- perovskite potassium trifluoronickelate, biaxially strained by +3% in the (001) plane: PBEsol+U net magnetic moment μ 0.00 μB per atom
- HfCrN2 (space group P-6m2): r2SCAN+rVV10 net magnetic moment μ 0.54 μB per atom
- Cd2Mn2Ta2O9 (space group P-3c1): DFT-r2SCAN net magnetic moment μ 0.00 μB per atom
- L11 CoPt, ferromagnetic order: DFT-PBEsol net magnetic moment μ 1.05 μB per atom [measured: CoPt (tetragonal, P4/mmm): saturation moment per atom = 1.18 μB]
- Ni2ZrTiO6 (space group R3, No. 146): DFT-PBE net magnetic moment μ 0.40 μB per atom
- CaMnTe2 (space group C2/m, No. 12), uniaxial strain ε = -2.25% along [010]: DFT-r2SCAN net magnetic moment μ 0.00 μB per atom
- Fe3GaO6 (space group R3, No. 146): DFT (LDA) net magnetic moment μ 0.50 μB per atom
- FeCo2Ni (space group P4/mmm): DFT-r2SCAN net magnetic moment μ 1.76 μB per atom
- TiTaNi4 (space group F-43m, No. 216): DFT-PBEsol net magnetic moment μ 0.00 μB per atom
- MnFeNi2 (space group C2/m, No. 12), uniaxial strain ε = +2% along [100]: rSCAN (remark: not the ground state) net magnetic moment μ 1.93 μB per atom
- Mn2Pt2GaBi (space group R3m), spins ferromagnetic: DFT-PBEsol net magnetic moment μ 1.29 μB per atom
- PdCoGaAl (space group P4mm): DFT-PBE net magnetic moment μ 0.12 μB per atom
- Fe5Ni (space group Cmmm, No. 65): PW91 net magnetic moment μ 2.27 μB per atom
- Fe3Ni6GeSi2 (space group P-3m1, No. 164): DFT-PBE net magnetic moment μ 0.80 μB per atom
- MgCoGeO4 (space group Imma, No. 74), +1% biaxial strain in (010), no Poisson relaxation: DFT-PBEsol net magnetic moment μ 0.00 μB per atom
- iron monoantimonide (FeSb) (space group Cmcm, No. 63), biaxially strained by -0.8% in the (001) plane: DFT-PBEsol net magnetic moment μ 0.00 μB per atom